1. tetragonal W8Pt (No. 139), at a pressure of 4 GPa: PET-OMat-S (machine-learned potential) atomic volume 15.9 A^3/atom